Simulation summary

Crystal	Symmetry	Theory	Result
TaIr	Pm-3m	DFT-LDA	formation energy -0.2 eV per atom
YMgAsO	P4/nmm	r²SCAN	elastic constant C13 40.47 GPa; elastic constant C33 116.3 GPa; elastic constant C44 14.33 GPa; Poisson's ratio (Hill average) 0.311; longitudinal speed of sound in a polycrystal 5.080 km/s; transverse speed of sound in a polycrystal 2.658 km/s